Calculated properties

Formula & Space group & System & Functional & Remark & Result & experiment \\
\hline
PtIrSe4 & P2/m, no. 10 & iridium-193 Mössbauer spectra & r²SCAN+rVV10 & - & nuclear quadrupole splitting of Ir 1.75 mm/s; main component Vzz of the EFG tensor at Ir 11.4 ×10²¹ V/m²; EFG asymmetry parameter η at the Ir site 0.02 & - \\
YScCoRu & F-43m, no. 216 & - & r2SCAN meta-GGA & - & average cobalt spin moment with its induced spin polarisation included 0.79 μ_B & - \\
orthorhombic Cu2ZnSiS4 & - & geometry: r2SCAN & G₀W₀@r²SCAN, plus r²SCAN's shift by spin-orbit coupling & - & computed Eg 2.8 eV & band gap 3.25 eV (orthorhombic, wurtzite-derived) \\
Ba2ScO3F & I4mm, no. 107 & Cl on the O site, lattice site 2a (0 0 0.48), growth environment most favourable for its incorporation & r²SCAN with HSE06 band edges & further charges may be stable & defect formation energy E^f for a mid-gap Fermi level 0.02 eV & - \\
Lu2Ru0.5Ti1.5O7 & Fd-3m & random alloy & HSE06 hybrid DFT & - & computed Eg 2.2 eV & - \\
Cu2MnTi3(PO4)6 & P1, no. 1 & - & r²SCAN+U & - & total magnetic moment per atom 0.0 Bohr magnetons per atom & - \\
Ru4Al3B2 & P4/mmm, no. 123 & - & r2SCAN meta-GGA & - & energy of the lowest plasmon mode 23.48 eV; hyperbolic spectral bandwidth Δ(ħω) 0.00 eV & - \\
Fe2TeO6 & P42/mnm & - & r²SCAN with spin–orbit coupling & - & orbital contribution to the Fe magnetic moment with spins oriented along the c axis 0.016 μ_B; μ_orb of Fe (spins ∥ a) 0.015 μ_B & - \\
NaYRuH6 & F-43m, no. 216 & 600 K & r2SCAN meta-GGA & - & phononic part of the thermal conductivity 4.2 W/m·K; kL (no isotope scattering) 4.2 W/m·K; lattice contribution to the thermal conductivity with 100 nm grains 3.6 W/m·K; thermal diffusivity due to phonons 1.3 mm²/s; heat-capacity-weighted anharmonic linewidth-to-frequency ratio in percent 6.3 & - \\
Sb2SiTe4 & R-3m, no. 166 & - & HSE06 with spin–orbit coupling & - & undoped thermopower at 600 K with ∇T along a 32 μV K⁻¹; intrinsic c-axis thermopower at 900 K 146 μV K⁻¹ & - \\
V6PtSn & Pm-3, no. 200 & - & r2SCAN meta-GGA & The state that began with all its spins parallel has lost its moments, and lies 13 meV per spin above this order in r2SCAN, which is far less than parallel spins do in the model. So its spins don't follow the model, and none of these values can be relied on & Weiss constant θ -5.3 K & - \\
YAl7N8 & Cm, no. 8 & - & r2SCAN meta-GGA & signs depend on the cell's orientation & Pockels tensor component r11 1.18 pm/V; Pockels tensor component r23 -1.04 pm/V; Pockels tensor component r42 -1.03 pm/V; Pockels tensor component r33 0.90 pm/V; Pockels tensor component r21 -0.18 pm/V; Pockels tensor component r13 0.17 pm/V & - \\
CsAuSe4 & Cmcm, no. 63 & - & r²SCAN+rVV10 & - & magnitude of the Au quadrupole coupling constant 505 MHz; max. NQR freq. (Au) 252 MHz & - \\
Ta5Mo4Ir & P4/mmm & - & r2SCAN meta-GGA & - & main component Vzz of the EFG tensor at Ir -27.7 ×10²¹ V/m²; EFG asymmetry parameter η at the Ir site 0.00; magnitude of the Ir quadrupole coupling constant 546 MHz; max. NQR freq. (Ir) 273 MHz & - \\
AlAsO4 & I-4, no. 82 & 600 K & r2SCAN meta-GGA & - & κph ∥ a 7.6 W/m·K; lattice thermal conductivity along [010] 7.6 W/m·K; c-axis lattice thermal conductivity 4.7 W/m·K & - \\
marcasite-type OsP2 & Pnnm, no. 58 & - & r2SCAN meta-GGA & - & main component Vzz of the EFG tensor at Os 42.5 ×10²¹ V/m²; EFG asymmetry parameter η at the Os site 0.65; magnitude of the Os quadrupole coupling constant 884 MHz; max. NQR freq. (Os) 472 MHz & - \\
Sr2IrAuN & P4/mmm, no. 123 & - & r2SCAN meta-GGA & - & magnitude of the Ir quadrupole coupling constant 1127 MHz; max. NQR freq. (Ir) 564 MHz; main component Vzz of the EFG tensor at Au -5.90 ×10²¹ V/m²; EFG asymmetry parameter η at the Au site 0.00; magnitude of the Au quadrupole coupling constant 78.0 MHz; max. NQR freq. (Au) 39.0 MHz & - \\
Ti2NbIr & P4_2/mmc, no. 131 & - & r2SCAN meta-GGA & - & main component Vzz of the EFG tensor at Ir 6.40 ×10²¹ V/m²; EFG asymmetry parameter η at the Ir site 0.48; magnitude of the Ir quadrupole coupling constant 126 MHz; max. NQR freq. (Ir) 65.6 MHz & - \\
TaPtS5 & Cmcm, no. 63 & CB electrons & r²SCAN with spin–orbit coupling & The undoped crystal's own electrons and holes change the coefficient by 10 μV/K or more up to 10²⁰ per cm³ at 300 K, up to 10²⁰ at 600 K and up to 10²¹ at 900 K, and the second set's often at heavier doping and lower temperature too. Those values, of which some even have their sign reversed, hang on the overlap, and on giving electrons and holes the same relaxation time. r2SCAN can close a real gap. HSE06 gives these bands no gap & thermoelectric power at 600 K and a carrier density of 1e+18 cm⁻³ 6 μV K⁻¹; thermoelectric power at 600 K and a carrier density of 1e+19 cm⁻³ 6 μV K⁻¹; thermoelectric power at 600 K and a carrier density of 1e+20 cm⁻³ 5 μV K⁻¹ & - \\
BaMg5Sb4 & P-3m1, no. 164 & - & HSE06 with spin–orbit coupling & - & σ/τ (undoped, 300 K) 6.7e-06 ×10¹⁸ per Ω m s & - \\
Ag2Au2Zn7 & Imm2, no. 44 & - & r2SCAN meta-GGA & - & main component Vzz of the EFG tensor at Au 10.2 ×10²¹ V/m²; EFG asymmetry parameter η at the Au site 0.36; magnitude of the Au quadrupole coupling constant 135 MHz; max. NQR freq. (Au) 68.8 MHz & - \\
melt-quenched amorphous Ni59Ti41 & - & - & r2SCAN meta-GGA & a learned potential made the glass; the density missed its lab check & mean coordination by solid-angle shells 12.280; mean bond length by solid-angle shells 2.637 Å & - \\
NaBC4O8 & Cmcm & at 300 K & r2SCAN meta-GGA & - & 100 × τ_4ph⁻¹/τ_total⁻¹ for heat-carrying modes 16; wave-like tunneling share of κL in percent 15 & - \\
NiPt6Sn & P4/mmm, no. 123 & - & r²SCAN with spin–orbit coupling & - & MAE/V 0.039 MJ/m³; magnetocrystalline anisotropy energy 0.030 meV per magnetic atom & - \\